Computed values

Crystal & Symmetry & System & Method & Remark & Result \\
\hline
ordered AlI$_{0.5}$Br$_{0.5}$ & C2/m & in the Ga$_2$IBr lattice & r2SCAN-L & - & hole mass (harmonic mean over directions) 0.335 m_e \\
PtAgCuAl & Pmmm & +1.6% biaxial strain parallel to (001) & r2SCAN meta-GGA & - & density of states within about 0.2 eV of the Fermi level 0.346 states/eV per atom; mean Fermi velocity 7.665 10⁵ m/s; energy relative to the unstrained cell 5.090 meV/atom; mean in-plane stress, positive in tension 3.476 GPa \\
Nb$_2$Ti$_3$Cu$_4$ & P$\bar{3}$m1 & - & HSE06 hybrid DFT & - & density of states within about 0.2 eV of the Fermi level 0.770 states/eV per atom \\
Cu$_{12}$Si$_5$ & R32 & - & PET-OMat-S (machine-learned potential) & - & shear modulus (Hill average) 30.56 GPa; Young's modulus (Hill average) 85.09 GPa; elastic constant C11 209.0 GPa; elastic constant C12 110.9 GPa; elastic constant C13 86.01 GPa; elastic constant C33 203.3 GPa \\
TaNb3S8 & Imm2 & at 3 GPa & SCAN+rVV10 & - & theoretical band gap 0.00 eV \\
TaCo$_6$Ti$_5$ & Cmmm & at 20 GPa & GGA-PBEsol & - & volume 11.7 Å³/atom \\
SrZnOTe & P63mc & - & r2SCAN meta-GGA & - & mean electron mass 0.22 m_e \\
AgPAsN & C2 & C2 site ordering, fraction of unlike pairs = 50% & HSE03 & doubtful: the cells may differ in a second way, such as a distortion that only some of them made, so their differences needn't come from the stated change & theoretical band gap 0.00 eV \\
ordered NiSi$_{0.5}$Ge$_{0.5}$ & Fm$\bar{3}$m & at 12 GPa & r2SCAN meta-GGA & - & density of states within about 0.2 eV of the Fermi level 0.300 states/eV per atom; mean Fermi velocity 6.855 10⁵ m/s \\
Mn$_2$CoPdNi$_2$ & P4/mmm & at 4 GPa & HSE06 hybrid DFT & doubtful: the cell isn't fully relaxed & density of states within about 0.2 eV of the Fermi level 0.234 states/eV per atom; spin polarisation near the Fermi level -3.95 %; largest spin moment on one atom 4.277 μB \\
Hf4CN2 & P-1 & - & optPBE-vdW & - & density of states within about 0.4 eV of the Fermi level 0.293 states/eV per atom \\
TiNb$_2$ & Cmcm & +2% biaxial strain parallel to (100) & r2SCAN meta-GGA & - & density of states within about 0.2 eV of the Fermi level 1.485 states/eV per atom; energy relative to the unstrained cell 7.608 meV/atom; mean in-plane stress, positive in tension 3.370 GPa \\
MgMnCuPt & F$\bar{4}$3m & - & r2SCAN+rVV10 & not the ground state & theoretical band gap 0.00 eV \\
K3SeO4F & I4/mcm & - & GGA-PBEsol & doubtful & hole mass (harmonic mean over directions) 2.932 m_e \\
FrKMnF5 & Pmmm & - & r2SCAN+rVV10 & - & energy of formation -3.04 eV/atom \\
Mn$_4$FePtNi$_4$ & P4mm & +1.6% (001) biaxial strain, out-of-plane dimension fixed & GGA-PBEsol & - & mean distance to the nearest neighbour 2.503 Å; shortest distance from Pt to its first shell of neighbours 2.573 Å; longest distance from Pt to its first shell of neighbours 3.018 Å \\